## Ti at the Σ5 (210)[001] symmetric tilt grain boundary in fcc Cu, substituting for Cu, 1.17 solute atoms per nm²
r2SCAN results
remark: the solute changed the boundary's structure
shortest Ti-Cu distance: 2.51 Å
Bader charge of the Ti solute: 1.44 e
expansion normal to the boundary, relative to the clean one: 0.00 Å